DFT results

An Au_Si-H_i pair in Si (charge +1, spin 1/2, about C1 symmetry, nucleus: Si with 3 Si at 2.33 to 2.36 Å and 1 Au at 2.49 Å, with the most spin) was studied in hybrid DFT (HSE06) (remark: the isotropic part lacks core polarization), where its ²⁹Si isotropic hyperfine coupling constant equals -103 MHz and its axial spin-dipolar term b of the ²⁹Si A-tensor (A∥ = a_iso + 2b) equals -33.5 MHz.